Compound & Space group & System & Method & Remark & Maximum zone-center phonon frequency (no LO-TO splitting) [cm^-1] \\
\hline
Cd$_{2}$RuTa$_{3}$ & P4/mmm, #123 & - & r2SCAN & doubtful; without LO-TO splitting & 172 \\
Zn$_{3}$MgNa$_{2}$K$_{2}$P$_{4}$ & Fmm2, #42 & +3% strain along [100], no Poisson relaxation & HSE06 & without LO-TO splitting & 337 \\
SrSnF6 & P312 & - & PBEsol & without LO-TO splitting & 570 \\
TaGaSe$_{4}$ & P2/c, #13 & lattice fixed to that of InTaSe$_{4}$ & r2SCAN & without LO-TO splitting & 265 \\
CuWNi$_{2}$ & P4/mmm, #123 & - & PBEsol & without LO-TO splitting & 273 \\
Heusler InPd$_{2}$Zr & - & - & r2SCAN & without LO-TO splitting & 167 \\
LiAgSrGe$_{2}$ & I$\bar{4}$m2, #119 & lattice fixed to that of SrAgCuGe$_{2}$ & HSE06 & without LO-TO splitting & 370 \\
LiY2AuO2Te2 & P-4m2 & +2.4% uniaxial strain along [100] & PBEsol & without LO-TO splitting & 466 \\